PBEsol predicts that off-center substitutional Cl at the Al site in Cu2Al3 (space group #164) (Al site, Wyckoff position 2d) (remark: not checked against measurements; a lower pair with a displaced host atom isn't counted; only metastable, as the same atoms are lower as a pair) has a ΔEf relative to the most stable Cl site (Cu-rich limit set by E_f = 0 for a native defect) of 0.11 eV.